SevenNet-0 (machine-learned potential) gives Hg2SnSiBi4 [I-4] a lowest optical phonon frequency at Γ (imaginary shown as negative) of 20.07 1/cm.